H at the Σ7 (21-30)[0001] symmetric tilt grain boundary in hcp Ru, interstitial solute, areal density 3.28 nm⁻² by r²SCAN + Landauer transport (remark: this method missed its lab check on pure metals' clean boundaries) → solute-induced increase in specific grain boundary resistance 0.014 fΩ m², specific resistance 0.591 fΩ m², mean electron reflection probability 46.4 %, conductance per area from the Landauer formula 0.7853 ×10¹⁵ S/m²
O solute at an asymmetric Σ75 (3 -4 0)/(2 -11 10) boundary (θ = 52.2°) in BCC Mo, lowest-energy configuration from the search, coverage 5.37 nm⁻² by PBEsol + Landauer transport (remark: the same calculation in r2SCAN missed its lab check on pure metals' clean boundaries; a lower structure may exist) → solute-induced increase in specific grain boundary resistance 0.231 fΩ m², specific resistance 1.14 fΩ m², average electron reflection coefficient, incident from the (3 -4 0) grain 58.3 %, average electron reflection coefficient, incident from the (2 -11 10) grain 57.7 %, conductance per area from the Landauer formula 0.5103 ×10¹⁵ S/m²
Ag at the Σ19 (331)[1-10] symmetric tilt grain boundary in fcc Cu, occupying Cu lattice sites, 0.9 solutes per nm² by r²SCAN + Landauer transport (remark: this method missed its lab check on pure metals' clean boundaries; may not be converged) → solute-induced increase in specific grain boundary resistance 0.015 fΩ m², specific resistance 0.270 fΩ m², mean electron reflection probability 23.8 %, conductance per area from the Landauer formula 0.8812 ×10¹⁵ S/m²